First-principles data

formula  space group  system  method  remark  result
dissociative ionization of gas-phase Si(O)HBr by electron impact to give SiOBr⁺ + H + 2e⁻  -  -  B2GP-PLYP-D3(BJ)//ωB97X-D3(BJ)  not checked against measurements  thermochemical reaction threshold ΔE(0 K) 12.40 eV
Cl-terminated Si(001)-(2×1) with rebonded SB steps  -  reaction SiCl2(g) + Cl* → SiCl3* (insertion in a surface bond) at a surface Si atom that is rebonded to a step, cell cross-section 4.73 nm² parallel to the surface  rev-vdW-DF2//r²SCAN+rVV10  not checked against measurements  activation energy with respect to the adsorbed reactant 0.59 eV; transition state energy with respect to the isolated reactants -0.01 eV; activation energy of the reverse reaction 1.70 eV; E_a,overall (largest energy increase from any state to a later one) 0.59 eV
*CH2CHCH → *CHCHCH + *H over Mo(110)  -  -  optB88-vdW//rev-vdW-DF2  not checked against measurements  reaction energy with each species adsorbed separately -0.37 eV
CH3C(N)NCH(CH2)CH2 on the mixed aluminum/cobalt-terminated CoAl (110) surface  -  -  RPBE//rev-vdW-DF2  the same calculation in rev-vdW-DF2 missed its lab check  formation energy referenced to gas-phase CH4, NH3 and H2 7.04 eV
dissociation of adsorbed HN(CH3)2 into adsorbed N(CH3)2 and H on the Al/Rh-terminated RhAl(110) surface  -  -  harmonic transition-state theory on optB88-vdW//rev-vdW-DF2  the same calculation in rev-vdW-DF2 missed its lab check on barriers  log10 of the forward rate constant in s⁻¹ at 200 °C 4.6; log10 of the forward rate constant in s⁻¹ at 300 °C 6.1; log10 of the forward rate constant in s⁻¹ at 400 °C 7.1; log10 of the reverse reaction rate per site in s⁻¹ at unit coverages and 300 °C 6.3; log10 of the probability of reaction per surface impingement from the gas at 300 °C -1.2
isolated neutral P–Nb atom pair  -  lowest state identified, spin-unrestricted SCF  scalar-relativistic CCSD(T)  unlike r2SCAN's  difference between the numbers of majority- and minority-spin electrons at 0.25 Å 0.00; difference between the numbers of majority- and minority-spin electrons at 0.3 Å 0.00; difference between the numbers of majority- and minority-spin electrons at 0.35 Å 0.00; difference between the numbers of majority- and minority-spin electrons at 0.4 Å 0.00; difference between the numbers of majority- and minority-spin electrons at 1 Å 0.00
gaseous InCl2(NC4H8)  -  name: dichloro(pyrrolidino)indium  binary-encounter-Bethe (BEB) theory on Hartree-Fock orbitals with an ωB97M-V threshold  not checked against measurements  maximum of the total ionization cross section σ_ion(E) for electron collisions 21.2 Å²; electron energy at the peak of the ionisation cross section 76 eV
NiAs-type nickel bismuthide  P63/mmc  r²SCAN geometry  r²SCAN with spin–orbit coupling + Boltzmann transport with a constant mean free path  the same calculation in r2SCAN missed its lab check  295 K ordinary Hall coeff. (low field, B along a, − for electrons, + for holes) -0.378 ×10⁻¹⁰ m³/C; ordinary Hall coefficient R_0 in the low-field limit (T = 295 K, H ∥ c, negative for electrons) -1.82 ×10⁻¹⁰ m³/C; ordinary Hall coefficient R_0 in the weak-field limit at 295 K, averaged over directions (negative for electron-like carriers) -0.859 ×10⁻¹⁰ m³/C
hydrogenated a-SiCN containing 21 atom % H (Si46N32C26H28 supercell)  -  one Ar atom  r²SCAN+rVV10  not checked against measurements; the glass is a bond-switching model  median lowest-site insertion energy E_ins (5 cells, free-gas reference, negative = bound) -0.18 eV; ΔE_sol with ZPE (most stable site, relative to the free gas, < 0 if bound, median of 5 cells) -0.16 eV
a regular Si atom (as a self-trapping site) near the interface of HfO2/SiO2 on Si0.75Ge0.25(001) strained to Si  -  0.9 Å into the amorphous SiO2 from interface 3, the second interface of SiO2 with HfO2, at a site bonded to 4 O, Fermi level at the VBM of Si0.75Ge0.25  HSE06 hybrid DFT  one site in one model; not checked against measurements  E_form in charge state q = 0, referenced to the as-built neutral configuration 0.00 eV
dissociation of adsorbed C2H5 into CH3CH* and H* on Si-terminated NiSi2(111)  -  -  RPBE//rev-vdW-DF2  -  E_TS − E_IS, with the adsorbed reactant as initial state 1.97 eV
gaseous MoO2Cl(OiPr)  -  name: chloro(isopropoxo)dioxomolybdenum  binary-encounter-Bethe (BEB) theory on Hartree-Fock orbitals with an ωB97M-V threshold  not checked against measurements; Hartree-Fock's electronic state may differ from DFT's  total ionization cross section at an incident electron energy of 12 eV 0.0745 Å²; total ionization cross section at an incident electron energy of 15 eV 0.820 Å²; total ionization cross section at an incident electron energy of 20 eV 4.15 Å²; total ionization cross section at an incident electron energy of 30 eV 9.85 Å²; total ionization cross section at an incident electron energy of 50 eV 15.3 Å²; total ionization cross section at an incident electron energy of 70 eV 17.0 Å²
oxygen vacancy with incorporated nitrogen near the interface between amorphous HfO2 and the amorphous In2O3 beneath it  -  in the amorphous HfO2, 5.4 Å away from interface 1  HSE06 hybrid DFT  one site in one model; this method missed its lab check  Fermi contact coupling of 14N at the atom carrying the most spin, charge state +3 12.7 MHz
a-In–Ga–Zn–O with cation ratio In:Ga:Zn = 3:1:2  -  In atom (bonded to 5 O; 3.07 Å from the defect) at interstitial H (charge +1; as a hydroxyl; nearest metals Zn at 2.5 Å, In at 2.7 Å, Ga at 2.8 Å, Ga at 3.0 Å and In at 3.1 Å)  r2SCAN meta-GGA  not checked against measurements; a learned potential made the glass; the structure isn't a minimum in HSE06; without the cell's charged background, about 0.2 eV higher per unit of positive charge; with the core hole its sign may differ  In 1s XPS binding energy shift (initial-state approximation) referenced to the mean of all In sites in the defect-free film 0.13 eV; ΔE_B(In 1s, initial state) with respect to the same site in the defect-free cell 0.08 eV
a-InGaZnO4 (low density, 4.75 g/cc)  -  O atom (of those within 4 Å) whose 1s level changes most at an O vacancy (charge +2)  r2SCAN meta-GGA  such values missed their lab check; a learned potential made the glass; some sites aren't minima in HSE06; some sites include a lasting rearrangement of the glass  average absolute ¹⁷O quadrupole coupling constant C_Q for 31 sites 4.56 MHz; minimum absolute nuclear quadrupole coupling constant C_Q of oxygen-17 among 31 sites 1.59 MHz; maximum magnitude of the ¹⁷O quadrupolar coupling constant C_Q over 31 sites 6.73 MHz; spread (1 s.d.) in the absolute value of the nuclear quadrupole coupling constant C_Q of ¹⁷O among 31 sites 1.57 MHz; absolute value of C_Q(¹⁷O), averaged over the 3 sites with 2 Ga + 1 Zn coordination 4.97 MHz; absolute value of C_Q(¹⁷O), averaged over the 4 sites with 2 In + 1 Ga coordination 5.12 MHz
amorphous SiO2 with a surface OH density of 4.1 nm⁻²  -  loss peak (mostly the antisymmetric deformation of CH3 bonded to N) in the infrared difference spectrum (after less before, reacting groups only, field normal to the surface, 20 cm-1 line width) of the step O-H* + O-SiMe2(NMe2)* → (O)2SiMe2* + HNMe2 (earlier: SiMe2(NMe2)2 binds at O-H and loses NMe2 as HNMe2), cell covering 1.5 square nanometres  r²SCAN+rVV10  such values missed their lab check in r2SCAN+rVV10; one small patch, and a learned potential made the glass; the product may have lower forms  harmonic frequency ω 1490 cm^-1
transition state of the gas-phase reaction HfCpCl3 + C6H5OH → Hf(OC6H5)CpCl2 + HCl  -  singlet path; second reactant: a molecular model of a phenolic hydroxyl; surface modeled: an oxidised carbon mask, or a resist  ωB97X-D3(BJ)  -  magnitude of the imaginary vibrational frequency 189 cm^-1; Hirshfeld fragment charge (first reactant) 0.06 e
clean W(110)  -  C atom (in C4F3; bonded to F and C, and to 2 W of the surface) of reacted hexafluorobutadiene (split into 3 × F (on W) and C4F3 (on W)), 0.88 nm⁻² coverage  r²SCAN on r²SCAN+rVV10 geometries  other products may be lower  ground-state q_Bader(C) 0.23 e; final-state Bader charge of C, including the core-hole charge -0.59 e; increase in the adsorbate's Bader electron population with the core hole (an overestimate of the charge transfer) 0.90
single C atom on pristine α-Al2O3(0001)  -  -  HSE06+D3(BJ)//r²SCAN+rVV10  not checked against measurements  E_ads (vs. isolated atom, negative = bound) -2.339 eV
reaction of adsorbed Pt(CH3)2(CO)2 with adsorbed H to give adsorbed Pt(CH3)(CO)2 and CH4 on silicon-terminated PtSi(011) (lattice constants b < a < c)  -  -  optB88-vdW//rev-vdW-DF2  the same calculation in rev-vdW-DF2 missed its lab check  activation barrier with respect to the separately adsorbed reactants 1.22 eV
diamond (carbon)  -  substitutional Pt impurity (Pt_C)  DD-RSH-CAM  not converged with the cell's size; spin-orbit coupling matters here, and is left out; less sure for a partly filled d or f shell  acceptor ionization energy (0/−) 3.88 eV; (0/−) thermodynamic transition level below the conduction band edge 1.67 eV
clean TiN(100) slab  -  C atom (in C5H2F5O2; bonded to 2 F and C) of reacted hexafluoroacetylacetone (enol) (split into C5H2F5O2 (on Ti) and F (on Ti)), 0.86 nm⁻² coverage  r²SCAN on r²SCAN+rVV10 geometries  other products may be lower  ground-state q_Bader(C) 1.05 e; final-state Bader charge of C, including the core-hole charge 0.21 e; increase in the adsorbate's Bader electron population with the core hole (an overestimate of the charge transfer) 0.80
gaseous CF3SF5  -  name: trifluoromethylsulfur pentafluoride  ωB97M-V//ωB97X-D3(BJ)  -  adiabatic EA 1.46 eV
a-SiBCN containing 8 at.% H (Si28B24N54C8H10 cell)  -  one NH3 molecule, transition state at the bottleneck of one simulation cell, in a ring of 3 Si, 4 B, 1 C and 6 N atoms, centered 1.67 Å from the nearest atom of the unperturbed glass, shortest contact H–N 1.84 Å  r²SCAN+rVV10  the glass is a bond-switching model; for the intact gas, which may also react with the glass; a lower path may be missing  net charge of the molecule from Bader analysis -0.02 e; longest molecular bond length 1.017 angstrom; max. glass-atom displacement 0.77 angstrom; strain energy E_strain of the host glass 0.67 eV